{"compound": "orthorhombic TaNb2B4 (170)", "space_group": "Immm, no. 71", "method": "r²SCAN", "surface energy per unit area [J m-2]": 3.08}
{"compound": "Ca3GeSe2S2", "space_group": "Cc", "method": "r²SCAN+rVV10", "mass density [g cm⁻³]": 3.55, "cohesive energy of the solid [eV per atom]": 4.63}
{"compound": "triclinic Y11W12SiO48", "space_group": "P1, no. 1", "method": "r²SCAN+U", "formation energy per atom [eV per atom]": -2.86}
{"compound": "Y15Zr22N40", "space_group": "R-3m", "method": "r²SCAN", "magnetic moment per atom [Bohr magnetons per atom]": 0.00}
{"compound": "tetragonal Y3TaPd12", "space_group": "P4/mmm, no. 123", "method": "r²SCAN", "volume [A^3/atom]": 16.6}
{"compound": "K2SnS3", "space_group": "Pnma", "system": "(011) surface", "method": "r²SCAN", "surface energy per unit area [J m-2]": 0.31}
{"compound": "orthorhombic Ti2GaN (001)", "space_group": "Cmcm, no. 63", "method": "r²SCAN", "surface energy per unit area [J m-2]": 1.51}
{"compound": "monoclinic AlIrI2Br4", "space_group": "C2/c, no. 15", "method": "r²SCAN+rVV10", "mass density [g cm⁻³]": 5.66, "decomposition energy (negative if stable) [meV per atom]": 8, "cohesive energy of the solid [eV per atom]": 3.27}
{"compound": "triclinic Gd4NiHf2O12", "space_group": "P1, no. 1", "method": "r²SCAN", "bulk elastic modulus [GPa]": 152}
{"compound": "tetragonal LiMgOF", "space_group": "P4/mmm, no. 123", "method": "HSE", "calculated electronic band gap [eV]": 4.80}
{"compound": "rhombohedral Sc2TaS6 (0001)", "space_group": "R-3, no. 148", "method": "vdW-DF-cx", "work function φ [eV]": 6.63}
{"compound": "cubic CuHTe", "space_group": "P213, no. 198", "method": "r²SCAN+rVV10", "modulus of rigidity (G) [GPa]": 13, "modulus of elasticity [GPa]": 36}
{"compound": "tetragonal LiGaAl2O2N2", "space_group": "P-4m2, no. 115", "method": "a calculation of effective masses (r²SCAN on HSE06's structure, without spin-orbit coupling)", "magnitude of the exchange splitting of the conduction band edge [eV]": 0.00, "CB to CB+1 separation ΔE at the CBM k-point [eV]": 1.18, "closest approach in energy of the top valence band to the next lower band around the VBM [eV]": 0.00, "smallest principal effective mass of holes [m₀]": 0.87, "energy separation between the VBM and the opposite-spin valence band edge [eV]": 0.00, "VB1–VB2 splitting at the VBM [eV]": 0.00}
{"compound": "L12 GdAl3", "method": "r²SCAN", "volume [A^3/atom]": 19.3}
{"compound": "trigonal PbGe3O8", "space_group": "P-3m1, no. 164", "method": "r²SCAN+rVV10", "formation energy per atom [eV per atom]": -1.61}
{"compound": "orthorhombic Ti5Mo3", "space_group": "Pmm2, no. 25", "method": "r²SCAN", "bulk elastic modulus [GPa]": 150}
{"compound": "orthorhombic Sc2Se3", "space_group": "Fddd, no. 70", "method": "r²SCANh", "volume [A^3/atom]": 24.2}
{"compound": "orthorhombic Ca3GeO4(O2)", "space_group": "Pnma, no. 62", "method": "HSE", "calculated minimum direct band gap [eV]": 5.05}
{"compound": "tetragonal NiCu2N", "space_group": "P4/mmm, no. 123", "method": "r²SCAN", "modulus of rigidity (G) [GPa]": 40, "modulus of elasticity [GPa]": 110}
{"compound": "orthorhombic Cs2TeO4 (001)", "space_group": "Pnma, no. 62", "method": "r²SCAN+rVV10", "surface energy per unit area [J m-2]": 0.30}
{"compound": "orthorhombic Mn3B", "space_group": "Cmcm, no. 63", "method": "r²SCAN", "magnetic moment per atom [Bohr magnetons per atom]": 0.00}
{"compound": "Co2Zr25Br48", "space_group": "R3m", "system": "(11-20) surface", "method": "r²SCAN+rVV10", "remark": "perhaps lowered by a distortion", "surface energy per unit area [J m-2]": 0.85}
{"compound": "orthorhombic Ba3PtO4", "space_group": "Pmm2, no. 25", "method": "HSEsol", "volume [A^3/atom]": 17.9}
{"compound": "triclinic GdSnMoI7O24", "space_group": "P1, no. 1", "method": "r²SCAN+rVV10", "formation energy per atom [eV per atom]": -0.90}